First-principles data

| Compound | Space group | Case | Theory | Remark | Average volume per atom [Å3/atom] |
|---|---|---|---|---|---|
| Tl<sub>2</sub>Na<sub>2</sub>Se<sub>5</sub>S | Cm, No. 8 | - | PET-MAD-S 1.6 (machine-learned potential) | doubtful: it relaxed to a cell whose proportions differ from the given one's by over 8% | 29 |
| Pb<sub>5</sub>SnPt<sub>6</sub> | R32, No. 155 | under biaxial strain of -0.75% in the (0001) plane | PBEsol | - | 21 |
| ZnRh<sub>2</sub>Ir | I-4m2, No. 119 | - | HSE06 | - | 14 |
| Rh5Sn | Cmmm | - | BLYP | - | 16 |